| Formula | Symmetry | System | Theory | Result |
|---|---|---|---|---|
| monoclinic LaTaO4 | P2_1/c | (001) surface plane, 7.6 Å thick film | LDA | average nearest-neighbor distance 1.968 Å; distance between the top and bottom atomic planes of the slab 6.864 Å; closest atom–atom distance 1.834 Å |
| TiTaC | Imma | (110) surface plane, 6.5 Å thick film | PBEsol | average nearest-neighbor distance 2.092 Å; distance between the top and bottom atomic planes of the slab 4.571 Å; closest atom–atom distance 2.060 Å |
| ScInO3 | R3c | (11-20) surface plane, 5.4 Å thick film | PBEsol | average nearest-neighbor distance 2.026 Å; distance between the top and bottom atomic planes of the slab 4.544 Å; closest atom–atom distance 1.904 Å |
| C40 VSi2 | P6422 | (0001) surface, 8.5 Å film | PBE | average nearest-neighbor distance 2.493 Å; distance between the top and bottom atomic planes of the slab 6.491 Å; closest atom–atom distance 2.452 Å |
| PtNiGe2 | P2_1/m | (010) surface plane, 7.2 Å thick film | PBEsol | average nearest-neighbor distance 2.365 Å; distance between the top and bottom atomic planes of the slab 5.520 Å; closest atom–atom distance 2.305 Å |
| tetragonal GeS2 | I-42d | (110) surface plane, 13.8 Å thick film | PBEsol | average nearest-neighbor distance 2.195 Å; distance between the top and bottom atomic planes of the slab 13.64 Å; closest atom–atom distance 2.036 Å |
| Al2CTe | R3m | (11-20) surface plane, 9.2 Å thick film | PBE | average nearest-neighbor distance 2.114 Å; distance between the top and bottom atomic planes of the slab 8.541 Å; closest atom–atom distance 1.862 Å |
| B4N3P | Cm | (010) surface plane, 3.9 Å thick film | PBEsol | average nearest-neighbor distance 1.501 Å; distance between the top and bottom atomic planes of the slab 2.581 Å; closest atom–atom distance 1.401 Å |
| PbSnO2 | P4/nmm | free-standing 2D crystal, thickness of 2 layers | rev-vdW-DF2 | average nearest-neighbor distance 2.279 Å; distance between the outermost atomic planes 7.607 Å; mean layer spacing 5.266 Å |
| ZnZr2 | I4/mmm | (101) surface plane, 6.3 Å thick film | PBE | average nearest-neighbor distance 2.958 Å; distance between the top and bottom atomic planes of the slab 4.782 Å; closest atom–atom distance 2.936 Å |
| GaInAsSb | R3m | (11-20) surface, 8.6 Å film | PBEsol | average nearest-neighbor distance 2.538 Å; distance between the top and bottom atomic planes of the slab 7.106 Å; closest atom–atom distance 2.422 Å |
| Ga2SeS | - | free-standing 2D crystal | PBE | average nearest-neighbor distance 2.406 Å; distance between the outermost atomic planes 4.930 Å; lattice constant a 3.733 Å; cell length b 6.453 Å; average bond length from Se to its 3 closest atoms 2.488 Å; average bond length from S to its 3 closest atoms 2.385 Å |